We ran HSE on ScYO3 (Pnma, no. 62) and found that its calculated energy band gap is 6.37 eV. Measurements on ScYO3 (amorphous) find a band gap of 6.0 eV (film).

When GaMgBa (P4/nmm, no. 129) is calculated with r²SCAN, the calculated energy band gap is 0.00 eV.

We ran HSE on Sc3BiS6 (Ia-3, no. 206) and found that its calculated energy band gap is 1.88 eV.

We ran DD-r2SCANH on V2MgO6 (C2/m, no. 12) and found that its calculated energy band gap is 5.28 eV.

When Cd2NH3F4 (R-3m, no. 166) is calculated with HSE, the calculated energy band gap is 4.54 eV.

When V2CuAg5O8 (P1, no. 1) is calculated with HSE, the calculated energy band gap is 1.86 eV.

When Mo3Te3S (R-3, no. 148) is calculated with rev-vdW-DF2, the calculated energy band gap is 0.00 eV.

We ran r²SCAN on Ce2AsO2 (P-3m1) and found that its calculated energy band gap is 0.00 eV.

When Al3Ga2LiO8 (P4332, no. 212) is calculated with r²SCAN, the calculated energy band gap is 4.78 eV.

We ran r2SCAN+rVV10 on Ga12La5Ba3 (R-3m, no. 166) and found that its calculated energy band gap is 0.00 eV.

When V5Ag8K2Rb5O20 (C2, no. 5) is calculated with HSE, the calculated energy band gap is 2.98 eV.

When TaCu7LaBa16Te7O48 (Cmmm, no. 65) is calculated with r2SCAN+U, the calculated energy band gap is 1.32 eV.

When TiPbI6 (P-3m1, no. 164) is calculated with r2SCAN+rVV10, the calculated energy band gap is 1.89 eV.

We ran HSE on Ag2SiTe3 (Cc, no. 9) and found that its calculated energy band gap is 1.06 eV.

When SnPbK2Br2Cl4 (P21/m, no. 11) is calculated with G0W0 with spin-orbit coupling, the calculated energy band gap is 4.36 eV.

When Ca15PoS14 (P-3m1) is calculated with r²SCAN, the calculated energy band gap is 0.57 eV.

When SnSc8BaSb4Te5 (P2/m, no. 10) is calculated with r²SCAN, the calculated energy band gap is 0.00 eV.

We ran r²SCAN on Al10CoMn9 (P4/m, no. 83) and found that its calculated energy band gap is 0.00 eV.

When Ga(NH2)F2 (Pnma) is calculated with HSE, the calculated energy band gap is 6.59 eV.

When ScTbCaO4 (Pnma, no. 62) is calculated with HSE (remark: 4f levels left out), the calculated energy band gap is 5.01 eV.

We ran r²SCAN on K18Cd17As18 (P-6m2) (no spin) and found that its calculated energy band gap is 0.00 eV.

We ran r2SCAN+rVV10 on Rb2Ni9In7 (P-3m1) and found that its calculated energy band gap is 0.00 eV.

We ran HSE on tetragonal TiMg2O4 and found that its calculated energy band gap is 5.31 eV.

When Nd2Se3 (Fddd) is calculated with r²SCAN (remark: 4f levels left out), the calculated energy band gap is 1.71 eV. In the lab, Nd2Se3 (I-43d) shows a band gap of 1.6 eV.

When Ga3Mo4Te11 (P321) is calculated with HSE, the calculated energy band gap is 1.39 eV.

When KGa3Ge (I4mm) is calculated with r2SCAN+rVV10, the calculated energy band gap is 0.00 eV.

We ran HSE on PtBe3 (I4/mmm) and found that its calculated energy band gap is 0.00 eV.

When Ta2W7 (P-1) is calculated with r²SCAN, the calculated energy band gap is 0.00 eV.

When BeMgP4O12 (C2221, no. 20) is calculated with HSE, the calculated energy band gap is 7.66 eV.

We ran HSE on Ba3V2S8 (C2/c) and found that its calculated energy band gap is 2.14 eV.

We ran HSE on RuCd2Cl6 (C2/m, no. 12) and found that its calculated energy band gap is 3.14 eV.

We ran HSE on Ta3SbO9 (P21/m) and found that its calculated energy band gap is 3.70 eV.